DFT results

Rh₂LaGe₂ (space group I4/mmm, tetragonal) was studied in r²SCAN, where its cell volume per atom equals 19 A^3/atom.
Within vdW-DF-cx, BiTe (space group P-3m1) is found to have a magnetization M of 0.0 Bohr magnetons per atom.
Within HSEsol, Tl₃AsSe₃ (space group R3m, rhombohedral) is found to have a ΔH_f of -0.3 eV per atom.
CuNiCo₄Fe₂ (space group I4/mmm, tetragonal) was studied in r²SCAN, where its magnetization M equals 1.7 Bohr magnetons per atom.
Within r2SCAN+rVV10, NaClO₄·H₂O (space group C2/c, monoclinic) is found to have a cell volume per atom of 12 A^3/atom.
Within r²SCAN, Mn₄SbTe₃ (space group P-43m, cubic) is found to have a density ρ of 4.83 g cm⁻³, a cohesive energy (E_coh) of 3.16 eV per atom and a density of states at the Fermi energy of 0.571 per eV per atom.
Co2IrAs3S3 (space group P21) was studied in r²SCAN, where its theoretical band gap equals 0.8 eV.
α-MnAs (space group P6₃/mmc, hexagonal) was studied in PBEsol+DMFT at 600 K with a fixed double counting, where its magnetic-ion contribution to the states at the poorer edge of the DMFT gap (0 if there is no gap or a wide band sets it) equals 0.0 % and its average long-lived magnetic moment of the Mn atoms from DMFT equals 3.2 μ_B.
VHfB₄ (space group P6/mmm, hexagonal) was studied in r²SCAN, where its ΔH_f equals -0.9 eV per atom.
Within r2SCAN+rVV10, CeOCl (space group P4/nmm, tetragonal) is found to have a density ρ of 5.66 g cm⁻³, a ΔE vs. competing phases of -186 meV atom⁻¹ and a cohesive energy (E_coh) of 6.31 eV per atom. Experimentally, it has a density of 5.5 g/cm³ (tetragonal).
Within r²SCAN, Fe₆N (space group C2/m, monoclinic) is found to have a density ρ of 7.48 g cm⁻³, a ΔE vs. competing phases of 43 meV atom⁻¹, a cohesive energy (E_coh) of 4.71 eV per atom and a density of states at the Fermi energy of 0.45 per eV per atom.
Within r2SCAN+rVV10, RbK2Au3Sb2 (space group R-3m) is found to have a cell volume per atom of 30 A^3/atom.
Within r2SCAN+rVV10, Al₂TlAsO₆ (space group Cmcm, orthorhombic) is found to have a density ρ of 5.22 g cm⁻³, a ΔE vs. competing phases of 75 meV atom⁻¹ and a cohesive energy (E_coh) of 5.26 eV per atom.
AlRbH₂ (space group Pnma, orthorhombic) was studied in r²SCAN, where its cell volume per atom equals 21 A^3/atom.
MoVB₄ (space group P2₁/m, monoclinic) was studied in r²SCAN, where its magnetization M equals 0.0 Bohr magnetons per atom.
Li10Zn2O7 (space group Amm2) was studied in r²SCAN, where its ΔH_f equals -1.8 eV per atom.